Calculated properties

* InNpO4 [Cmmm, no. 65]: DFT (r2SCAN) ΔEf -2.67 eV/atom
* Rh4Ge3Si [Pm, no. 6]: DFT (r2SCAN) ΔEf -0.62 eV/atom
* GaRuSbO6 [P42nm, no. 102]: DFT (r2SCAN) ΔEf -1.59 eV/atom
* Mn3CrS6 [R-3]: DFT (r2SCAN) ΔEf -0.89 eV/atom
* KNpF5 [C2/c, no. 15]: r2SCAN+U ΔEf -3.67 eV/atom
* Pt4Zn4Ga3 [Immm, no. 71]: DFT (r2SCAN) ΔEf -0.47 eV/atom
* Na2AsTe2 [P212121]: r2SCAN+rVV10 ΔEf -0.68 eV/atom
* Cs3DyEr2Te6 [C2/m]: r2SCAN+rVV10 ΔEf -1.65 eV/atom
* Zr2CuIn [I4/mmm]: DFT (r2SCAN) ΔEf -0.28 eV/atom
* ScNiRuP2 [I-4m2, no. 119]: DFT (r2SCAN) ΔEf -0.95 eV/atom
* Ca6Zn2N [P21/c, no. 14]: DFT (r2SCAN) ΔEf -0.41 eV/atom
* K3CaCr2O8H [C2/m, no. 12]: r2SCAN+U ΔEf -2.13 eV/atom
* BaCaHfZrO6 [F-43m]: DFT (r2SCAN) ΔEf -3.52 eV/atom
* K2Pu2SnS6 [C2/m, no. 12]: r2SCAN+rVV10 ΔEf -1.53 eV/atom
* MnZn [P4/nmm, no. 129]: DFT (r2SCAN) ΔEf -0.06 eV/atom
* IrTe2 [C2]: r2SCAN+rVV10 ΔEf -0.31 eV/atom